## Ta₃Re [Fm3̄m]
r2SCAN results
shear modulus: 79 GPa
Young's modulus: 213 GPa

## Zr₃Bi [I4̄]
r2SCAN results
shear modulus: 44 GPa
Young's modulus: 115 GPa

## GdZnSi [I4₁md]
r2SCAN results
shear modulus: 67 GPa
Young's modulus: 162 GPa

## NbGaSi [P3212]
r2SCAN results
shear modulus: 95.9 GPa
Young's modulus: 239 GPa